compound; space group; system; functional; remark; result
TiSi2; Fddd, #70; C54 phase, b < a < c, (011)[01-1] shear, all other stress components relaxed; r2SCAN; -; "stiffness of the softest long-wavelength acoustic mode at a shear strain of 14% 65.8 GPa; stiffness of the softest long-wavelength acoustic mode at a shear strain of 17.5% 57.4 GPa"
SiC; P63mc, #186; 4H, uniaxial compressive stress along [2-1-10]; r2SCAN; -; "ρv² of the softest acoustic phonon as q → 0 (compressive strain ε = 12%) 74.3 GPa; ρv² of the softest acoustic phonon as q → 0 (compressive strain ε = 16%) 20.8 GPa"
MoSi2; I4/mmm, #139; C11b structure, [100] tension at a constant hydrostatic pressure of 8 GPa, other stress components relaxed, stress and strain relative to the hydrostatic state; r2SCAN; past the first instability in r2SCAN; stiffness of the softest long-wavelength acoustic mode at a tensile strain of 15% 65.0 GPa
TiN; Fm-3m, #225; (110) biaxial tension, equal in-plane strains, zero out-of-plane normal stress; r2SCAN; run without spin, though a magnetic state lies lower at the highest stress; lowest Christoffel eigenvalue ρv² over all propagation directions (8% biaxial strain) 86.7 GPa
ZnO; P63mc; wurtzite structure, in shear on (0001) along [2-1-10], other stresses relaxed; r2SCAN; -; stiffness of the softest long-wavelength acoustic mode at a shear strain of 24.5% 7.2 GPa
W; Im-3m, #229; under [111] uniaxial compressive stress; r2SCAN; past the first instability in r2SCAN; "ρv² of the softest acoustic phonon as q → 0 (compressive strain ε = 18%) -8.9 GPa; ρv² of the softest acoustic phonon as q → 0 (compressive strain ε = 20%) -57.0 GPa; ρv² of the softest acoustic phonon as q → 0 (compressive strain ε = 30%) -495.6 GPa"
RuAl; Pm-3m, #221; shear plane (110), shear direction [001], remaining stresses zero; r2SCAN; run without spin, though a magnetic state lies lower at the highest stress; "stiffness of the softest long-wavelength acoustic mode at a shear strain of 14% 57.6 GPa; stiffness of the softest long-wavelength acoustic mode at a shear strain of 17.5% 39.3 GPa"
WSi2; I4/mmm, #139; C11b structure, [001] tension at a constant hydrostatic pressure of 4 GPa, other stress components relaxed, stress and strain relative to the hydrostatic state; r2SCAN; past the first instability in r2SCAN; "stiffness of the softest long-wavelength acoustic mode at a tensile strain of 10% 106.3 GPa; stiffness of the softest long-wavelength acoustic mode at a tensile strain of 15% 42.4 GPa"
C; Fd-3m, #227; uniaxial strain ⊥ (110), zero transverse strain; r2SCAN; -; "stiffness of the softest long-wavelength acoustic mode at a tensile strain of 12% 292.8 GPa; stiffness of the softest long-wavelength acoustic mode at a tensile strain of 18% 69.4 GPa"
SiO2; P3121; α-quartz structure, in compression along [0001], other stresses relaxed; r2SCAN; past the first instability in r2SCAN; "ρv² of the softest acoustic phonon as q → 0 (compressive strain ε = 14%) -8.5 GPa; ρv² of the softest acoustic phonon as q → 0 (compressive strain ε = 16%) -21.7 GPa"
RuSi; Pm-3m, #221; tensile axis ∥ [111], all other σij = 0; r2SCAN; -; "stiffness of the softest long-wavelength acoustic mode at a tensile strain of 5% 78.8 GPa; stiffness of the softest long-wavelength acoustic mode at a tensile strain of 7.5% 71.7 GPa"
TaN; P-6m2, #187; WC-type phase, compressed in the [0001] direction under uniaxial stress conditions; r2SCAN; past the first instability in r2SCAN; "ρv² of the softest acoustic phonon as q → 0 (compressive strain ε = 22%) -65.3 GPa; ρv² of the softest acoustic phonon as q → 0 (compressive strain ε = 24%) -153.8 GPa"